Calculated properties

Calculations on C-site Si near the boundary between SiO₂ and polar-face 4H-SiC (0.4 Å from interface 2 toward the 4H-SiC bulk, C face (000-1) of 4H-SiC in contact with SiO₂, Si-coordinated site, CN = 4) with r2SCAN (remark: one site in one model; one charge is only metastable; includes a wider rearrangement of the stack; not converged with the cell's size; the same calculation in HSE06 missed its lab check) yield a position of the 0/-2 charge transition level relative to the valence-band maximum of 4H-SiC of 3.27 eV.